Calculated properties

CaFeH3 (Pm-3m) by r²SCAN → magnetization M 0.20 μB/atom